At the DFT-HSE06 level, an added F atom (bonded to 3 Hf at 2.20 to 2.31 Å; 2.1 Å into the amorphous HfO2 from the interface) at an O vacancy with added 2 F (charge 0; 1.4 Å into the amorphous HfO2 from the interface) in a stack of a-HfO2/a-InGa3Zn2O8 stack (remark: one small model of the interface; includes a wider rearrangement of the stack) shows a ground-state IAO charge of F of -0.49 e.